crystal	symmetry	system	theory	remark	result
L21 Ni<sub>2</sub>CuSb	-	-	HSE06	-	lowest optical-branch frequency at the BZ center (negative for an imaginary mode) 158.9 cm-1
Rb3SeO4H	P-43m	-	r²SCAN	-	lowest optical-branch frequency at the BZ center (negative for an imaginary mode) 33.90 cm-1; mean electronic dielectric constant ε<sub>∞</sub> 2.414; n<sub>∞</sub> (orientational average) 1.554; linear birefringence (e-ray index minus o-ray index) 0.000
monoclinic Rh<sub>2</sub>Co<sub>3</sub>Ni	C2/m	uniaxial [001] strain of -1%	GGA-PBEsol	-	lowest optical-branch frequency at the BZ center (negative for an imaginary mode) 128.5 cm-1
tetragonal Sn<sub>3</sub>HfO<sub>8</sub>	P-4m2	pressurized to 2.5 GPa	r²SCAN	-	lowest optical-branch frequency at the BZ center (negative for an imaginary mode) 43.66 cm-1
cubic NiSi<sub>2</sub>	Fm-3m	+0.75% biaxial strain parallel to (110)	HISS	-	lowest optical-branch frequency at the BZ center (negative for an imaginary mode) 315.5 cm-1
monoclinic P<sub>2</sub>Se	P2<sub>1</sub>/m	-	PET-MAD-S 1.6+D3(BJ) (machine-learned potential)	-	lowest optical-branch frequency at the BZ center (negative for an imaginary mode) 79.35 cm-1
tetragonal NaAg<sub>4</sub>Br<sub>5</sub>	I4/mmm	-	r²SCAN	-	lowest optical-branch frequency at the BZ center (negative for an imaginary mode) 21.44 cm-1; mean electronic dielectric constant ε<sub>∞</sub> 4.652; n<sub>∞</sub> (orientational average) 2.157; linear birefringence (e-ray index minus o-ray index) -0.025
Sr2AlAsO6	Fm-3m	+2% uniaxial strain along [111]	r2SCAN+D3(BJ)-ATM	-	lowest optical-branch frequency at the BZ center (negative for an imaginary mode) 117.0 cm-1; mean electronic dielectric constant ε<sub>∞</sub> 3.818; n<sub>∞</sub> (orientational average) 1.954; linear birefringence (e-ray index minus o-ray index) 0.007
cubic Pt<sub>3</sub>InC	Pm-3m	-	r²SCAN	-	lowest optical-branch frequency at the BZ center (negative for an imaginary mode) -72.60 cm-1
trigonal AgCaScF<sub>6</sub>	P3	-	GGA-PBEsol	-	lowest optical-branch frequency at the BZ center (negative for an imaginary mode) 17.12 cm-1; mean electronic dielectric constant ε<sub>∞</sub> 3.115; n<sub>∞</sub> (orientational average) 1.765; linear birefringence (e-ray index minus o-ray index) 0.043
tetragonal Ca<sub>2</sub>GeTe<sub>2</sub>F<sub>2</sub>	P-4m2	-	PBEsol+SOC	-	lowest optical-branch frequency at the BZ center (negative for an imaginary mode) 33.02 cm-1
monoclinic Mg<sub>4</sub>GeTe<sub>3</sub>S<sub>2</sub>	Cm	-	r²SCAN	-	lowest optical-branch frequency at the BZ center (negative for an imaginary mode) -105.5 cm-1
tetragonal YNiP<sub>2</sub>	I-4m2	-	HSE06	-	lowest optical-branch frequency at the BZ center (negative for an imaginary mode) 176.6 cm-1
tetragonal InBSb<sub>2</sub>	P-4m2	uniaxial [100] strain of -2%	GGA-PBEsol	-	lowest optical-branch frequency at the BZ center (negative for an imaginary mode) 21.82 cm-1
tetragonal VSb<sub>2</sub>	I4/mcm	-	MACE-MPA-0 (machine-learned potential)	-	lowest optical-branch frequency at the BZ center (negative for an imaginary mode) 100.0 cm-1
rhombohedral AlCdInO<sub>4</sub>	R3m	-	MACE-MPA-0 (machine-learned potential)	-	lowest optical-branch frequency at the BZ center (negative for an imaginary mode) 71.96 cm-1
Sc3Sn	P63/mmc	-	HSE06	-	lowest optical-branch frequency at the BZ center (negative for an imaginary mode) 109.4 cm-1
Mg2CdHgTe4	P3m1	-2% biaxial strain in the (0001) plane	HSE06	-	lowest optical-branch frequency at the BZ center (negative for an imaginary mode) 22.73 cm-1
trigonal SrZn<sub>2</sub>P<sub>2</sub>	P-3m1	pressurized to 12 GPa	GGA-PBEsol	-	lowest optical-branch frequency at the BZ center (negative for an imaginary mode) 92.76 cm-1; mean κ<sub>lat</sub> (T = 300 K) 15.21 W/m-K; lattice contribution to the thermal conductivity normal to the c axis at 300 K 17.86 W/m-K; κ<sub>ph</sub> ∥ c at 300 K 9.911 W/m-K; directionally averaged lattice thermal conductivity at 300 K without isotope scattering 16.39 W/m-K
CsNaZn2P2	P-3m1	-	GGA-PBEsol	-	lowest optical-branch frequency at the BZ center (negative for an imaginary mode) 53.56 cm-1
rhombohedral CaAgZn<sub>2</sub>	R-3m	-	PET-OMat-S (machine-learned potential)	-	lowest optical-branch frequency at the BZ center (negative for an imaginary mode) 43.57 cm-1
Ga2AlP2As	Cm	-	LDA	-	lowest optical-branch frequency at the BZ center (negative for an imaginary mode) 86.92 cm-1
AlB2-type TaB<sub>2</sub>	P6/mmm	+2.4% biaxial strain parallel to (10-10)	BEEF-vdW	-	lowest optical-branch frequency at the BZ center (negative for an imaginary mode) 335.4 cm-1
hexagonal ZrO	P-62m	-0.8% uniaxial strain along [1-100]	HSE06	-	lowest optical-branch frequency at the BZ center (negative for an imaginary mode) 195.6 cm-1
HfGe2	Cmcm	+2% uniaxial strain along [001], other dimensions held	r²SCAN	-	lowest optical-branch frequency at the BZ center (negative for an imaginary mode) 63.64 cm-1
cubic NbZnCu<sub>4</sub>	F-43m	-	GGA-PBEsol	-	lowest optical-branch frequency at the BZ center (negative for an imaginary mode) 75.08 cm-1; λ<sub>e</sub>-ph 0.389; electron mean free path at 300 K 3.443 nm
rhombohedral Zn<sub>2</sub>SeTe	R-3m	constrained to the Sn<sub>2</sub>SeTe lattice	PET-OMAD-S (machine-learned potential)	doubtful: a control may not isolate what it is meant to, or may not be quite as described	lowest optical-branch frequency at the BZ center (negative for an imaginary mode) -32.54 cm-1
tetragonal TiIrCoGe	I-4m2	uniaxial ε_[001] = +2%, ε<sub>⊥</sub> = 0	SG4	-	lowest optical-branch frequency at the BZ center (negative for an imaginary mode) 116.6 cm-1
orthorhombic CdHg<sub>2</sub>ZnTeS<sub>3</sub>	Amm2	-	GAM	-	lowest optical-branch frequency at the BZ center (negative for an imaginary mode) 21.02 cm-1
Sc3ZrAs2	P-4m2	-	PET-MAD-S 1.6 (machine-learned potential)	-	lowest optical-branch frequency at the BZ center (negative for an imaginary mode) 109.1 cm-1
rhombohedral Cd<sub>2</sub>Sn<sub>2</sub>S<sub>3</sub>Se	R3m	-	r²SCAN	-	lowest optical-branch frequency at the BZ center (negative for an imaginary mode) 41.20 cm-1
4H-Ag	P6<sub>3</sub>/mmc	uniaxial ε_[11-20] = +2.4%, ε<sub>⊥</sub> = 0	HISS	-	lowest optical-branch frequency at the BZ center (negative for an imaginary mode) 42.43 cm-1